Calculated properties

Formula	Space group	Theory	Result
Sr2Mg5Ag5	Pmmm	SevenNet-0 (machine-learned potential)	isotropic shear modulus μ (Hill approximation) 19.26 GPa; Young's modulus (Voigt–Reuss–Hill average) 50.69 GPa; ν_VRH 0.316; polycrystalline P-wave velocity 3.837 km s⁻¹; vt (polycrystal) 1.991 km s⁻¹; Debye temperature from elastic constants 230.6 K
BaSr3Si8	P-3m1	PET-MAD-S 1.6 (machine-learned potential)	isotropic shear modulus μ (Hill approximation) 31.90 GPa; Young's modulus (Voigt–Reuss–Hill average) 79.58 GPa; elastic constant C11 108.3 GPa; elastic constant C12 38.46 GPa; elastic constant C13 35.97 GPa; elastic constant C33 58.32 GPa
Ru3Pd3Al5Ga	Cmm2	PET-OMAD-S (machine-learned potential)	isotropic shear modulus μ (Hill approximation) 88.21 GPa; Young's modulus (Voigt–Reuss–Hill average) 227.1 GPa; Γ-point frequency of the computational cell's topmost phonon branch 380.1 cm⁻¹; energy of mixing ΔE_mix (reference states: RuPdGa2 and RuPdAl2, both in space group P4/mmm) -1.689 meV atom⁻¹; ν_VRH 0.287; polycrystalline P-wave velocity 5.911 km s⁻¹
CdAl4SbAsP2Se	Pm	PET-OMAD-S (machine-learned potential)	isotropic shear modulus μ (Hill approximation) 30.89 GPa; Young's modulus (Voigt–Reuss–Hill average) 79.98 GPa; Γ-point frequency of the computational cell's topmost phonon branch 421.2 cm⁻¹; energy of mixing ΔE_mix (reference states: CdAl4SbAs3Se and CdAl4SbP3Se, both in space group Pm) -0.402 meV atom⁻¹; ν_VRH 0.295; polycrystalline P-wave velocity 5.218 km s⁻¹
FeNi5	Pmmm	PET-OMat-S (machine-learned potential)	isotropic shear modulus μ (Hill approximation) 91.58 GPa; Young's modulus (Voigt–Reuss–Hill average) 235.5 GPa; ν_VRH 0.286; polycrystalline P-wave velocity 5.871 km s⁻¹; vt (polycrystal) 3.215 km s⁻¹; Debye temperature from elastic constants 481.2 K
Sb2SeTe2	C2/m	SevenNet-l3i5+D3(BJ) (machine-learned potential)	isotropic shear modulus μ (Hill approximation) 15.47 GPa; Young's modulus (Voigt–Reuss–Hill average) 39.94 GPa; ν_VRH 0.291
KHI2	I4/mcm	vdW-DF-cx	isotropic shear modulus μ (Hill approximation) 5.76 GPa; Young's modulus (Voigt–Reuss–Hill average) 14.86 GPa; elastic constant C11 25.27 GPa; elastic constant C12 12.51 GPa; elastic constant C13 6.34 GPa; elastic constant C33 13.50 GPa
La2TaNbO8	Cm	MACE-MPA-0+D3(BJ) (machine-learned potential)	isotropic shear modulus μ (Hill approximation) 55.05 GPa; Young's modulus (Voigt–Reuss–Hill average) 145.2 GPa; Γ-point frequency of the computational cell's topmost phonon branch 795.4 cm⁻¹; energy of mixing ΔE_mix (reference states: LaTaO4 and LaNbO4, both in space group Cmc21) 0.741 meV atom⁻¹; ν_VRH 0.319; polycrystalline P-wave velocity 5.510 km s⁻¹